Formula	Space group	Theory	Spin magnetic moment μS on the cerium atom [μB]
monoclinic CeNaP2Se6	P2_1/c	r²SCAN	1.00
CeB4	P4/mbm	r²SCAN0	0.94